{"formula": "Cu monomer on Ru(0001) with a quarter of the first-layer atoms replaced by Sb", "xc": "PBEsol", "remark": "the added element's arrangement is assumed", "distance to the nearest Ru atom (at the easiest hop's saddle) [Å]": 2.35, "height above the clean surface's outermost atom (at the easiest hop's saddle) [Å]": 1.68, "Bader charge (at the easiest hop's saddle) [e]": 0.04, "magnitude of its Hirshfeld spin moment (at the easiest hop's saddle) [μB]": 0.00}